crystal; space group; case; theory; density of states N(E) averaged over approximately E_F ± 0.2 eV [states/eV per atom]
NaAuPb; Fmmm; (110) surface, 4.9 Å film; optB88-vdW; 0.551